DFT results

## tetragonal ZrPtPdZn (I4̄m2, no. 119)
r2SCAN results
electronic DOS in a window of about ±0.2 eV centered on the Fermi energy: 0.345 states/eV per atom
average band velocity magnitude at E_F: 2.920 10⁵ m/s
unscreened plasma energy averaged over polarisation directions: 2.389 eV
ħω_p,ab: 2.764 eV
directionally averaged resistivity–mean free path product: 37.03 10⁻¹⁶ Ω m²
resistivity–mean free path product in the basal plane: 29.36 10⁻¹⁶ Ω m²

## NbPd2 (Immm)
SCAN results
mean atomic volume: 15.5 A^3/atom

## trigonal Cs₂CoS₂F (P3̄m1, no. 164)
PBEsol results
mean atomic volume: 21.1 A^3/atom

## CdZnIn4O8 (R3m), +1.6% biaxial strain in the (0001) plane, other dimensions held
r2SCAN results
frequency of the lowest Γ-point optical mode (negative values denote imaginary frequencies): 75.80 cm-1